1. amorphous oxide with a metal composition of In:Ga:Zn = 3:1:2, O atom (of a hydroxyl; neighbours Ga at 1.91 Å (which has 4 O), Zn at 1.92 Å (4 O); H at 0.988 Å; 0.99 Å from the defect) at interstitial H (charge +1; as a hydroxyl; nearest metals Zn at 2.2 Å, Ga at 2.5 Å, Ga at 2.8 Å, Zn at 2.8 Å and In at 3.0 Å): r2SCAN with half a core hole (remark: such values missed their lab check; a learned potential made the glass) O K-edge XANES onset shift (same atom, with defect minus without) 1.00 eV, O K-edge absorption centroid shift relative to the same atom without the defect 1.08 eV
2. amorphous Ga2O3 (a-Ga2O3), O atom (of a hydroxyl; neighbours Ga at 1.87 Å (which has 4 O), Ga at 1.95 Å (5 O); H at 1.002 Å; 1.0 Å from the defect) at interstitial H (charge +1; as a hydroxyl; nearest metals Ga at 2.4 Å, Ga at 2.4 Å, Ga at 2.7 Å, Ga at 2.7 Å and Ga at 2.7 Å): LAK with a full core hole on r2SCAN geometries (remark: such values missed their lab check; a learned potential made the glass) O K-edge XANES onset shift (same atom, with defect minus without) 2.05 eV, O K-edge absorption centroid shift relative to the same atom without the defect 0.97 eV
3. amorphous oxide with a metal composition of In:Ga:Zn = 5:1:3, O atom (of a hydroxyl; neighbours In at 2.21 Å (which has 6 O), In at 2.33 Å (6 O), In at 2.44 Å (5 O); H at 1.005 Å; 1.01 Å from the defect) at interstitial H (charge +1; as a hydroxyl; nearest metals In at 2.5 Å, In at 2.6 Å, In at 2.7 Å, In at 2.7 Å and In at 3.0 Å): r2SCAN with half a core hole (remark: such values missed their lab check; a learned potential made the glass) O K-edge XANES onset shift (same atom, with defect minus without) 1.48 eV, O K-edge absorption centroid shift relative to the same atom without the defect 1.69 eV
4. amorphous In-Zn oxide (In:Zn = 1:1), O atom (neighbours Zn at 1.94 Å (which has 4 O), Zn at 1.97 Å (4 O), In at 2.13 Å (6 O); 2.43 Å from the defect) at an O vacancy (charge +2; the missing O was bonded to 4 In; nearest metals In at 2.1 Å, In at 2.3 Å, In at 2.3 Å, In at 2.6 Å and Zn at 3.0 Å): r2SCAN with half a core hole (remark: such values missed their lab check; a learned potential made the glass) O K-edge XANES onset shift (same atom, with defect minus without) -0.67 eV, O K-edge absorption centroid shift relative to the same atom without the defect -0.20 eV
5. a-InGaZnO4 model prepared by cooling at 270 K/ps, O atom (neighbours Zn at 1.92 Å (which has 4 O), Zn at 1.95 Å (4 O), Zn at 1.99 Å (4 O), Zn at 2.03 Å (4 O); 3.13 Å from the defect) at an O vacancy (charge +2; the missing O was bonded to 2 In and 2 Zn; nearest metals In at 2.2 Å, In at 2.4 Å, Zn at 2.7 Å, Zn at 2.9 Å and Zn at 3.1 Å): r2SCAN with half a core hole (remark: such values missed their lab check; a learned potential made the glass) O K-edge XANES onset shift (same atom, with defect minus without) -0.06 eV, O K-edge absorption centroid shift relative to the same atom without the defect 0.00 eV
6. amorphous ternary oxide containing indium and zinc in a mole ratio of 1 to 3, O atom (of a hydroxyl; neighbours Zn at 2.02 Å (which has 4 O), In at 2.23 Å (6 O), In at 2.50 Å (6 O); H at 0.993 Å; 0.99 Å from the defect) at interstitial H (charge +1; as a hydroxyl; nearest metals Zn at 2.1 Å, Zn at 2.4 Å, In at 2.6 Å, In at 2.7 Å and Zn at 2.7 Å): r2SCAN with a full core hole (remark: such values missed their lab check; a learned potential made the glass; includes a lasting rearrangement of the glass) O K-edge XANES onset shift (same atom, with defect minus without) 1.10 eV, O K-edge absorption centroid shift relative to the same atom without the defect 0.71 eV
7. amorphous ternary oxide containing indium and gallium in a mole ratio of 3 to 1, O atom (neighbours In at 2.07 Å (which has 4 O), In at 2.15 Å (6 O), In at 2.20 Å (6 O); 2.83 Å from the defect) at an O vacancy (charge 0; the missing O was bonded to 2 In and 1 Ga; nearest metals Ga at 1.6 Å, In at 2.0 Å, In at 2.2 Å, Ga at 3.0 Å and In at 3.5 Å): LAK with a full core hole on r2SCAN geometries (remark: such values missed their lab check; a learned potential made the glass) O K-edge XANES onset shift (same atom, with defect minus without) -0.54 eV, O K-edge absorption centroid shift relative to the same atom without the defect -0.15 eV
8. amorphous oxide with a metal composition of In:Ga:Zn = 1:3:6, O atom (of a hydroxyl; neighbours Ga at 2.01 Å (which has 4 O), Zn at 2.07 Å (4 O), In at 2.27 Å (5 O); H at 1.013 Å; 1.01 Å from the defect) at interstitial H (charge +1; as a hydroxyl; nearest metals Ga at 2.4 Å, In at 2.6 Å, In at 2.6 Å, Zn at 2.7 Å and Zn at 2.9 Å): LAK with a full core hole on r2SCAN geometries (remark: such values missed their lab check; a learned potential made the glass) O K-edge XANES onset shift (same atom, with defect minus without) 2.05 eV, O K-edge absorption centroid shift relative to the same atom without the defect 0.96 eV